First-principles data

When Ba5Pt2Sn (I4/mcm) is calculated with r2SCAN meta-GGA, the bulk resistivity times mean free path along the axis where the product is largest is 72.2 ×10⁻¹⁶ Ω m² and the transport spin polarisation is -21 %.
We ran r2SCAN+U on Co1 Cr2 Li2 O6 (C2/m, monoclinic) and found that its bulk resistivity times mean free path along the axis where the product is largest is 390 ×10⁻¹⁶ Ω m² and its transport spin polarisation is 100 %.